Computed values

## dissociation of Al(N(CH3)2)Br2* into Al(N(CH3)2)Br* and Br* on Al-terminated Al3Ti(110)
harmonic transition-state theory on r2SCAN+rVV10//rev-vdW-DF2 results
remark: the same calculation in rev-vdW-DF2 missed its lab check on barriers
base-10 logarithm of the forward reaction rate constant in s⁻¹ at 200 °C: 10.6
base-10 logarithm of the forward reaction rate constant in s⁻¹ at 300 °C: 11.0
base-10 logarithm of the forward reaction rate constant in s⁻¹ at 400 °C: 11.2
300 °C reverse rate constant per site at unit coverages, log10(k/s⁻¹): 11.7
log10 of the probability of reaction per surface impingement from the gas at 300 °C: 0.0

## tBuOH adsorbed on bare Cu(111), coverage 1.14 × 10¹⁴ cm⁻², molecular state
rev-vdW-DF2 results
shortest O(adsorbate)-Cu(surface) bond length: 2.23 Å

## gas-phase dissociation SiCl2(OSiMe3) → SiCl(OSiMe3) + Cl
r2SCAN-D4//ωB97X-D3(BJ) results
remark: not checked against measurements
BDE at 0 K: 3.10 eV

## intermetallic RuAl (Pm-3m), sulfur trapped by the ruthenium vacancy, S coordination: 7 Ru + 4 Al, one Al shifted from Al site to Ru site, includes vacancy creation, reference states: gaseous S2 for S, pure element for removed Ru
RPBE on rescaled r2SCAN geometries results
remark: not checked against measurements
heat of solution without zero-point correction: 1.08 eV
solution energy with zero-point vibrational energy (ZPVE) evaluated at the r2SCAN level: 1.11 eV